## gaseous Zr2(C6H18N4Si)2(NMe2)4 in the saturated vapor over solid Zr2(C6H18N4Si)2(NMe2)4 (C6H18N4Si has SMILES CN(C)[Si]([N-2])(N(C)C)N(C)C), crystal of discrete molecules packed in C2/c, 2 f.u. in the primitive cell
PBE0-D4//rev-vdW-DF2 results
remark: the same calculation in rev-vdW-DF2 missed its lab check on differences between like compounds; melting and decomposition are ignored; this method overstates metal-organics' vapor pressures, on average over tenfold
amount fraction at the temperature at which the equilibrium vapour pressure is 1 Torr: 1

## amorphous InGaZnO4 of low density (5.53 g/cm³), O atom (bonded to 2 In, 1 Ga and 1 Zn at 1.89 to 2.16 Å), defect-free, quenched sample 4
LAK on r²SCAN geometries results
remark: such values missed their lab check; a learned potential made the glass
¹⁷O quadrupolar coupling constant C_Q: 0.72 MHz

## [MoO4]²⁻(aq) + C4H6O6(aq) ⇌ [MoO2(C4H3O6)(OH)(H2O)]²⁻(aq), ligand, in any protonation state: L-tartrate
DLPNO-CCSD(T)/CBS//B3LYP-D4 plus ωB97M-V/SMD solvation with no outer waters results
remark: not checked against measurements, and ωB97M-V/SMD's mean absolute error on binding constants is 8.1 log units
common logarithm of the reaction equilibrium constant at 25 °C: 10.5

## dissociative ionization of gaseous AsOBr into AsBr + O⁺ + 2 e⁻ by electron impact
PBE0-D3(BJ)//ωB97X-D3(BJ) results
remark: not checked against measurements
0 K thermochemical limit for the reaction: 18.75 eV

## decomposition of adsorbed Mo(NH3)Cl4 to adsorbed MoCl4 and NH3 over the Mo/N-terminated (001) surface of β-Mo2N
harmonic transition-state theory on rev-vdW-DF2 results
remark: this method missed its lab check on barriers; the program warned about an electronic state; only an estimate, as no saddle converged
lg(k_rev/s⁻¹) at 300 °C, site-normalised, unit coverages: 3.2

## one O adatom on a bare (001)-oriented surface of the tetragonal W2N polymorph with the β-Mo2N crystal structure
transition-state theory on RPBE with rev-vdW-DF2's prefactor results
remark: the same calculation in r2SCAN+rVV10 missed its lab check on barriers; the surface is metastable, as it has a lower form
Γ_hop per path in the second easiest direction at 25 °C: 15 s⁻¹
Γ_hop per path in the second easiest direction at 100 °C: 3100 s⁻¹
Γ_hop per path in the second easiest direction at 250 °C: 1.3e+06 s⁻¹
Γ_hop per path in the second easiest direction at 400 °C: 3.8e+07 s⁻¹

## Σ3 (552)/(112) ATGB with a [1-10] tilt axis in bcc-Mo
DFT-PBEsol results
remark: the same calculation in r2SCAN missed its lab check
E_GB: 1.894 J/m²

## amorphous SiO2 surface carrying 4.1 × 10¹⁴ OH/cm², band of the bend of CH bonded to two C (the 5th highest in wavenumber of 6 such; one mode per cell) at the reacting site after the step O-H* + SiPh(OMe)3 → O-SiPh(OMe)2* + MeOH, in-plane cell area of 1.5 nm²
DFT-PBEsol results
remark: such values missed their lab check in r2SCAN+rVV10; one small patch, and a learned potential made the glass; the product may have lower forms
ν̃_harm: 911 cm^-1

## amorphous In-Ga oxide (In:Ga = 3:1), O atom (bonded to 3 In and 1 Ga; 2.68 Å from the defect) at interstitial H (charge +1; as a hydroxyl; nearest metals In at 2.4 Å, Ga at 2.7 Å, In at 2.7 Å, In at 2.8 Å and In at 2.9 Å)
DFT (r2SCAN) results
remark: such values missed their lab check; a learned potential made the glass
¹⁷O quadrupolar coupling constant C_Q: -2.35 MHz
electric-field-gradient (EFG) asymmetry η: 0.65

## (-111)-oriented monoclinic HfO2 after surface hydroxylation (2.3 × 10¹⁴ terminal and 2.3 × 10¹⁴ bridging OH groups/cm²), C atom (in C13H17Hf; bonded to H, 2 C and Hf; one of 8 alike) of the adsorbed product of the step O-H* + Hf(MeCp)2Me(OMe) → O-Hf(MeCp)2Me* + MeOH, adsorption density 0.76 nm⁻²
r²SCAN on r²SCAN+rVV10 geometries results
remark: the product may have lower forms
net Bader charge of the carbon atom in the ground state: -0.23 e
Bader charge of C with the core hole (hole charge included): -1.29 e
adsorbate's uptake of Bader electrons in response to core ionisation (overstates the charge transfer): 0.15
initial-state C 1s CLS range over like atoms (max − min): 0.38 eV

## amorphous Si3N4 with 4.3 NH2 and 4.3 NH per nm², reaction [C6H4N3]* + HfCp(NMe2)3 → NMe2* + [C6H4N3]Hf(C5H5)(NMe2)2 (HfCp(NMe2)3 = (cyclopentadienyl)tris(dimethylamido)hafnium) at a full inhibitor layer of benzotriazole (bound by benzotriazole + NH2* → C6H4N3* + NH3; 3.4 per nm²), 1.16 nm² cell, gas at 10 Pa
transition-state theory on rev-vdW-DF2//r²SCAN+rVV10 results
remark: not checked against measurements; from a constrained structure, not a true saddle; its edge-sharing tetrahedra may be unusually reactive; one patch of a glass that a learned potential made; the final products' energy is unknown; the slab has a lower form; with estimated vibrations
base-10 logarithm of the per-site net rate in s⁻¹ at 150 °C, assuming no competing reactions: -58.0
base-10 logarithm of the per-site net rate in s⁻¹ at 250 °C, assuming no competing reactions: -47.7
base-10 logarithm of the per-site net rate in s⁻¹ at 350 °C, assuming no competing reactions: -40.7

## an adlayer of chd on Ir(211), 1.09 nm² cell, chd: 1,3-cyclohexadiene
RPBE//rev-vdW-DF2 results
remark: not checked against measurements
ΔE_ads per adsorbate (mean, 0.9 nm^-2, negative = exothermic): -2.04 eV
ΔE_ads per adsorbate (mean, 1.8 nm^-2, negative = exothermic): -1.87 eV
ΔE_ads per adsorbate (mean, 2.7 nm^-2, negative = exothermic): -1.18 eV

## GaN, complex of an O dopant on a N site and a vacant N site, charge 0, atom: N with 4 Ga at 1.93 to 1.97 Å, 3.2 Å from the defect
HSE06 ΔSCF on r²SCAN geometries results
remark: such values missed their lab check
ΔBE(N 1s) vs. defect-free bulk: -0.31 eV

## isolated neutral Mo–Tl atom pair, lowest electronic state found, relative to the separated-atom limit
scalar-relativistic ωB97M-V results
remark: not checked against measurements; lacks spin-orbit coupling, which matters here
interatomic potential at 1.8 Å: 11.17 eV
interatomic potential at 2 Å: 4.778 eV
interatomic potential at 2.2 Å: 1.586 eV
interatomic potential at 2.4 Å: 0.090 eV
interatomic potential at 2.6 Å: -0.729 eV

## vacuum-separated Hf0.5Zr0.5O2 (001) slab containing 6 cation planes and constructed from the non-centrosymmetric orthorhombic structure (space group Pca2_1), polar axis c, Hf and Zr in alternate planes, with 1 × (O replaced by N on the positive face and H⁺ added on the negative face) per 26 Å² cell
HSE06 on r²SCAN+rVV10 geometries results
remark: not checked against measurements; sensitive to the arrangement of H; the k-mesh can miss a band edge
ionisation energy E_I on the P+ side: 8.10 eV
ionisation energy I of the surface with negative bound charge: 6.45 eV
electron affinity (positive polarization face): 3.63 eV
electron affinity χ of the negatively poled surface: 1.98 eV
calculated energy gap (counting any surface states): 4.5 eV

## bond-breaking step that turns adsorbed Ti(NH3)I2 into adsorbed Ti(NH2)I2 plus hydrogen adatom on N/Ti-terminated TiN(100)
harmonic transition-state theory on RPBE//rev-vdW-DF2 results
log10 k_f(200 °C) in s⁻¹: 5.0
log10 k_f(300 °C) in s⁻¹: 6.2
log10 k_f(400 °C) in s⁻¹: 7.0
lg(k_rev/s⁻¹) at 300 °C, site-normalised, unit coverages: 2.9

## cubic diamond (C), complex of an Al substitutional and an As substitutional, ground-state configuration in each charge state
hybrid DFT (HSE06) results
remark: the pair may not be bound
lowest principal value of the force dipole tensor at defect charge q = +1, Fermi level at the top of the valence band (positive when it dilates the crystal): 30.8 eV
middle eigenvalue of the elastic dipole tensor, charge state +1, E_F at the valence band maximum (positive for lattice expansion): 66.2 eV
P_1 in the +1 charge state for E_F = E_v (elastic dipole principal values ordered P_1 ≥ P_2 ≥ P_3, positive for dilatation of the crystal): 66.2 eV

## Si(110) with hydrogen termination, reaction Ga(CH3)3(g) + H* → Ga(CH3)2* + CH4(g) (exchange with a surface group; the two bonds swap partners) at a surface Si atom, in-plane supercell area of 1.25 nm²
RPBE//r²SCAN+rVV10 results
remark: not checked against measurements
E_a (from the adsorbed state): 1.43 eV
E(TS) − E(separated reactants): 1.67 eV
reverse energy barrier from the product state before desorption: 2.03 eV
effective barrier with desorption included (largest climb from any state to a later one along the reaction path): 1.67 eV

## bond-breaking step NH3* → NH2* + hydrogen adatom on ruthenium (10-15) with a preadsorbed C2H5 density of 5.9 nm⁻², in-plane cell area 1.35 nm²
r²SCAN+rVV10//rev-vdW-DF2 results
remark: not checked against measurements; the layer rearranges into a lower form than its reference; the layer has a lower arrangement that the search missed; the search may have missed a lower arrangement of the layer
reaction energy relative to isolated adsorbed species, without coadsorbate interactions: -0.55 eV

## reaction Rh(PF3)* → Rh* + PF3* on Si-terminated MnP-type RhSi(011) (axes b < a < c)
harmonic transition-state theory on rev-vdW-DF2 results
remark: this method missed its lab check on barriers
log10 k_f(200 °C) in s⁻¹: -3.2
log10 k_f(300 °C) in s⁻¹: -0.5
log10 k_f(400 °C) in s⁻¹: 1.4
lg(k_rev/s⁻¹) at 300 °C, site-normalised, unit coverages: 5.6

## a-In-Zn-O (cation ratio In:Zn = 1:5), Zn atom (bonded to 4 O; 2.70 Å from the defect) at interstitial H (charge +1; as a hydroxyl; nearest metals Zn at 2.5 Å, Zn at 2.5 Å, Zn at 2.5 Å, Zn at 2.6 Å and Zn at 2.7 Å)
HSE06 on r²SCAN geometries results
remark: such values missed their lab check; a learned potential made the glass
zinc-67 quadrupolar coupling C_Q: 18.3 MHz

## zinc blende GaN with Nd on 4.17% of the cation sites, stress-free, one quasi-random Ga46Nd2N48 cell
HSE06 on r²SCAN+rVV10 geometries results
remark: not checked against measurements; 4f levels left out
VBM position with the wurtzite VBM as zero, anion-aligned: 0.00 eV
CBM relative to wurtzite CBM (aligned at the anions): -0.17 eV

## H atom transfer from adsorbed CH2OH to the Al-terminated θ-CuAl2(001) surface, leaving HCHO*
r²SCAN+rVV10//rev-vdW-DF2 results
remark: not checked against measurements
reaction energy relative to isolated adsorbed species, without coadsorbate interactions: -1.15 eV

## amorphous W36Si14N50 (a-W36Si14N50), nspin = 1, connectivity from covalent radii with 0.45 Å tolerance on their sum
DFT (r2SCAN) results
remark: a learned potential made the glass
mean N–Si bond distance: 1.75 angstrom
mean d(Si-Si): 2.46 angstrom
mean N–W bond distance: 2.11 angstrom
mean Si–W bond distance: 2.83 angstrom
mean d(W-W): 3.00 angstrom

## aqueous conversion of [Zr(HPO4)(OH)3(H2O)2]⁻ (distorted octahedral, singlet, ligand bound by 1 phosphoryl O, protonated at phosphoryl O) to [Zr(H2PO4)(OH)4(H2O)]⁻ (octahedral, singlet, ligand bound by 1 phosphoryl O, protonated at phosphoryl O ×2), balanced by liquid water; ligand, in any protonation state: phosphate
r²SCAN-D4/SMD//B3LYP-D4 with no outer waters results
remark: not checked against measurements
ΔG⦵ at 25 °C: 9.8 kJ/mol

## reaction MoF* + H* → Mo* + HF* on Mo/Si-terminated tetragonal MoSi2(110)
r²SCAN+rVV10//rev-vdW-DF2 results
remark: this method puts whole depositions too far uphill
reaction energy relative to isolated adsorbed species, without coadsorbate interactions: 1.77 eV

## Langmuir–Hinshelwood step cyclo[CCCH2CH2CCCH2CH](a) + O(a) → cyclo[CCCH2CHCCCHCH2](a) + OH(a) over Rh(211)
r²SCAN+rVV10//rev-vdW-DF2 results
remark: the same calculation in rev-vdW-DF2 missed its lab check; the slab's lower magnetic state isn't used
activation energy relative to the separately adsorbed reactants: 1.44 eV

## bare α-Al2O3(0001), O atom (in C4H10AlO; bonded to C and Al, and to Al of the surface) of reacted AlMe2(OiPr) (split into C4H10AlO (on Al and O) and CH3 (on Al)), coverage 0.73 per nm²
HSE06 ΔSCF on r²SCAN+rVV10 geometries results
remark: its lab check passed, but had no case like this; other products may be lower
O 1s core-electron binding energy (CEBE) from the adsorbate-free substrate's vacuum level on a scale anchored to one measured line: 537.51 eV
O 1s core-level shift with respect to the substrate line: 2.28 eV

## dissociative ionization of gaseous WCl2Br into WCl2 + Br⁺ + 2 e⁻ by electron impact
ωB97M-V//ωB97X-D3(BJ) results
remark: not checked against measurements; a ground state's spin is unsure
0 K thermochemical limit for the reaction: 15.45 eV

## zinc-blende GaAs [F-43m], Fe on Ga's site, neutral, 5 unpaired electrons, 1e20 defects/cm³
PBEsol (partly with r²SCAN force constants) + T-matrix and Boltzmann transport results
remark: the same calculation in r2SCAN missed its lab check; leaves out scattering by the defect's spin or reorientation; the change in the bonds probably reaches beyond the atoms calculated
decrease in the lattice contribution to the thermal conductivity at 300 K: 19 %
additional thermal resistivity at 300 K: 6.5 m K/kW

## Ruddlesden-Popper Ba2TiO4, (001) film at 0% biaxial strain, space group Fmm2
G0W0@PBEsol on r²SCAN+rVV10 geometries results
remark: not checked against measurements
calculated energy gap: 4.1 eV

## gas-phase dissociation GeHMe⁻ → GeH + CH3⁻
ωB97M-V//ωB97X-D3(BJ) results
remark: not checked against measurements
fragmentation energy at 0 K: 3.34 eV